hexagonal close-packed Ba, (0001) facet, 14.2 Å film by r²SCAN+D3(BJ) → surface energy σ 0.38 J m-2
monoclinic BiAs$_3$Se$_6$ (space group P2$_1$/m), (010) facet, 7.7 Å film by hybrid DFT (HSE06) (remark: doubtful: it includes the strain energy of another functional's geometry) → surface energy σ 0.12 J m-2
orthorhombic Ag$_3$PTe$_4$ (space group Pmn2$_1$), (100) facet, 8.6 Å film by hybrid DFT (HSE06) → surface energy σ 0.15 J m-2
trigonal NiCo$_4$Fe (space group P3m1), (11$\bar{2}$0) facet, 4.9 Å film by DFT (PBEsol) → surface energy σ 2.84 J m-2
tetragonal Cr$_2$W (space group I4/mmm), (001) facet, 4.4 Å film by PET-OMat-S (machine-learned potential) → surface energy σ 3.12 J m-2
tetragonal CuNiPd (space group I4mm), (110) facet, 5.6 Å film by vdW-DF-cx (remark: doubtful: it includes the strain energy of another functional's geometry) → surface energy σ 2.36 J m-2
tetragonal Au$_4$HfSc (space group P4/mmm), (110) facet, 7.5 Å film by r²SCAN+D3(BJ) → surface energy σ 1.65 J m-2
tetragonal Cu$_3$Ag$_4$ (space group I4mm), (100) facet, 7.1 Å film by DFT-LDA (remark: doubtful: it includes the strain energy of another functional's geometry) → surface energy σ 1.82 J m-2
cubic ZrNH (space group F$\bar{4}$3m), (110) facet, 5.3 Å film by DFT (PBEsol) → surface energy σ 1.55 J m-2
orthorhombic AuPt$_5$Ca$_6$ (space group Immm), (001) facet, 7.3 Å film by hybrid DFT (HSE06) (remark: doubtful: it includes the strain energy of another functional's geometry) → surface energy σ 0.83 J m-2
Mg3Si2 (space group P43212), (100) surface, 10.4 Å film by hybrid DFT (HSE06) (remark: doubtful: it includes the strain energy of another functional's geometry) → surface energy σ 0.71 J m-2
monoclinic SbVO$_4$ (space group P2$_1$/c), (001) facet, 10.3 Å film by SevenNet-0 (machine-learned potential) (remark: not the ground state) → surface energy σ 0.91 J m-2
orthorhombic WTi$_5$Ge$_2$Si$_2$ (space group Cmmm), (010) facet, 8.7 Å film by r²SCAN+SOC (remark: doubtful: it includes the strain energy of another functional's geometry) → surface energy σ 1.32 J m-2
monoclinic ZnCd$_2$Te$_3$ (space group Cc), (010) facet, 6.7 Å film by DFT (r2SCAN) → surface energy σ 0.30 J m-2
tetragonal Ga$_2$Zr$_2$Hf (space group P4/mbm), (100) facet, 10.8 Å film by SevenNet-l3i5 (machine-learned potential) → surface energy σ 1.59 J m-2
rock-salt InSe, (001) facet, 17.4 Å film by r²SCAN+SOC → surface energy σ 0.24 J m-2